crystal; case; method; remark; result
Al_Si near the SiO₂/Al₀.₂₅Ga₀.₇₅N polar-face interfaces; 1.9 Å into the amorphous SiO2 from interface 2, the N face, (000-1), of Al0.25Ga0.75N against SiO2, at a site bonded to 1 N + 3 O, Fermi level at the VBM of Al0.25Ga0.75N, against fcc Al and Si; HISS; "one site in one model; a hybrid's energy for a metal is a doubtful reference; not checked against measurements"; "formation energy (charge 0) 1.12 eV; formation energy (charge -1) 2.94 eV"
AlFI* on Al-terminated NiAl(100); -; RPBE//rev-vdW-DF2; "the same calculation in rev-vdW-DF2 missed its lab check; some starts fell apart, so it may be short-lived"; formation energy (against Al(s), HF(g), HI(g) and H2(g)) -3.40 eV
CH₃NH* on Al-terminated Ni₂Al₃(10-11); -; r2SCAN+rVV10//rev-vdW-DF2; the same calculation in rev-vdW-DF2 missed its lab check; formation energy (against CH4(g), NH3(g) and H2(g)) -0.67 eV
HfCp2NCl adsorbed on Hf/N-terminated HfN(100); -; rev-vdW-DF2; this method missed its lab check; formation energy (against Hf(s), CH4(g), HCl(g), NH3(g) and H2(g)) 5.86 eV
oxygen adatom on the Mo(321) surface precovered with 1.2 ethylbenzene per nm²; 1.67 nm² cell, PhEt: ethylbenzene; r2SCAN+rVV10//rev-vdW-DF2; the same calculation in rev-vdW-DF2 missed its lab check on clean surfaces; formation energy (against H2O(g) and H2(g)) -2.01 eV
AlH(CH3) adsorbed on Al-terminated γ-TiAl(110) precovered with 17.5 Al per nm²; 1.37 nm² cell; optB88-vdW//rev-vdW-DF2; the same calculation in rev-vdW-DF2 missed its lab check on clean surfaces; "formation energy (against Al(s) and CH4(g)) 0.09 eV; change in adsorption energy from the clean surface (positive if weaker) 0.49 eV"
As vacancy near the interface of Al₂O₃ on As-terminated GaAs(001); 9.4 Å into the GaAs from interface 1, the upper As-terminated (001) face of GaAs against Al2O3, at a site bonded to 4 Ga, Fermi level at the VBM of GaAs, against grey As; r²SCAN; "one site in one model; the defect moves or rebonds away from this site; not converged with the cell's size; not checked against measurements"; "formation energy (charge -2) 4.91 eV; formation energy (charge -3) 5.37 eV"
atomic H adsorbed on Al/Ru-terminated RuAl(110); -; RPBE//rev-vdW-DF2; the same calculation in rev-vdW-DF2 missed its lab check; formation energy (against H2(g)) -0.53 eV
interstitial O near the interface of amorphous HfO2 on amorphous In2O3; 1.7 Å into the amorphous HfO2 from interface 2, bonded to 2 In + 1 O at charge +2, bonded to 2 Hf + 1 In at charge -2, Fermi level at the VBM of amorphous In2O3, against O2 molecules; HSE; "one site in one model; not converged with the cell's size; its depth differs with its charge; not checked against measurements"; formation energy (charge +2) -2.21 eV
atomic H adsorbed on Al-terminated Al3Ta(110) precovered with 17.2 Al per nm²; 1.4 nm² cell; optB88-vdW//rev-vdW-DF2; the same calculation in rev-vdW-DF2 missed its lab check on clean surfaces; "formation energy (against H2(g)) 0.01 eV; change in adsorption energy from the clean surface (positive if weaker) -0.04 eV"
Ir(CH2CHCHCH)Cp adsorbed on Ir(100); -; r2SCAN+rVV10//rev-vdW-DF2; the same calculation in rev-vdW-DF2 missed its lab check; formation energy (against Ir(s), CH4(g) and H2(g)) 7.45 eV
Ti(cyclo[CCHCHCHCH])Cp adsorbed on Si/Ti-terminated Ti5Si3(0001); -; rev-vdW-DF2; "this method missed its lab check; the program warned about an electronic state; an adsorbate's ring lies on the surface, and has nearly left its metal"; formation energy (against Ti(s), CH4(g) and H2(g)) 7.32 eV
substitutional chlorine impurity (Cl_O) in an amorphous oxide of In and Zn in the atomic ratio 2:1; at an O site originally bonded to Zn at 1.87 Å, In at 2.04 Å, Zn at 2.05 Å, Fermi level at the conduction band minimum, against ½Cl2 and ½O2; HSE06 (relaxed in HSE06); "a learned potential made the glass; not checked against measurements; one site in one model; includes a lasting rearrangement of the glass"; formation energy (charge +1) 0.12 eV
interstitial O near the interface of Si2N2O on Si(001); 1.8 Å into the Si from interface 2, bonded to 2 Si at charge 0, bonded to 2 Si at charge -2, Fermi level at the VBM of Si, against O2 molecules; r²SCAN; "one site in one model; not checked against measurements"; "formation energy (charge 0) -3.80 eV; formation energy (charge -1) -0.56 eV; formation energy (charge -2) -0.10 eV"
Cu(acac) adsorbed on Al/Cu-terminated η2-CuAl(001) (axes b < c < a); acac: acetylacetonate; optB88-vdW//rev-vdW-DF2; the same calculation in rev-vdW-DF2 missed its lab check; formation energy (against Cu(s), CH4(g), H2O(g) and H2(g)) 3.03 eV
SiHI₂ adsorbed on the I-precovered (5.2 nm⁻²), Ni/Si-terminated NiSi(111) surface; 1.16 nm² cell; r2SCAN+rVV10//rev-vdW-DF2; "the same calculation in rev-vdW-DF2 missed its lab check on clean surfaces; the layer rearranges into a higher form than its reference, and a lower one may exist; an adsorbed state may be short-lived"; "formation energy (against HI(g), SiH4(g) and H2(g)) -1.64 eV; change in adsorption energy from the clean surface (positive if weaker) 1.30 eV"